{"compound": "Ti2Ir6B", "space_group": "#123", "system": "Pd on the Ir site (13-fold site), substitution level 1/24", "method": "DFT-r2SCAN", "substitution energy [eV]": 0.5}
{"compound": "(010) Na3LiWO5 surface", "space_group": "#2", "system": "film thickness 11.4 Å", "method": "DFT-HSE06", "ionization potential [eV]": 5.4}
{"compound": "NbVC", "space_group": "#156", "system": "neutral Nb-on-vanadium antisite (site 2 of 3), pure-element reservoirs, 36-atom supercell", "method": "DFT-r2SCAN", "formation energy [eV]": -0.1}
{"compound": "Ti2In", "space_group": "#139", "system": "Ag on the In site, substitution level 1/9", "method": "DFT-PBEsol", "density of states within about 0.4 eV of the Fermi level [states/eV per atom]": 0.960}
{"compound": "Mg2Ag3In", "space_group": "#164", "method": "PET-OMAD-S (machine-learned potential)", "bulk modulus [GPa]": 73}
{"compound": "(100) Ga4Al2AsSb5 surface", "space_group": "#5", "system": "film thickness 19.2 Å", "method": "r²SCAN+D3(BJ)-ATM", "remark": "doubtful: it includes the strain energy of another functional's geometry", "surface energy [J/m²]": 0.7}
{"compound": "Cs2AgCuBr6", "space_group": "#139", "method": "DFT-PBEsol", "volume [Å³ per atom]": 30}
{"compound": "V4Rh5", "system": "thin (100)-oriented layer, thickness ≈ 8 Å, indexed as {110} in the underlying cubic cell, Ir substituted for the outermost Rh", "method": "MS-B86bl", "density of states within about 0.2 eV of the Fermi level [states/eV per atom]": 1.028}
{"compound": "Ge2SnF8", "space_group": "C2/m", "system": "H substituting for F (site 3 of 3), 1 in 24", "method": "r²SCAN+rVV10", "lattice constant a [Å]": 9.440, "lattice constant b [Å]": 7.167, "lattice constant c [Å]": 4.970, "mean distance from the doped site to its 2 nearest neighbours [Å]": 2.201, "change in volume per atom [%]": -2.974}
{"compound": "SrLa2RuO6", "space_group": "#148", "system": "F on the O site, substitution level 1/24", "method": "DFT-r2SCAN", "remark": "doubtful", "theoretical widest gap near the Fermi level [eV]": 1.002}
{"compound": "Zr4InTe8", "space_group": "#166", "system": "neutral interstitial C, pure-element reservoirs, 26-atom supercell", "method": "DFT-r2SCAN", "formation energy [eV]": 1.5}
{"compound": "α-zirconium diiodide", "system": "nanosheet, 1L nanosheet", "method": "HSE12", "electron affinity [eV]": 3.6}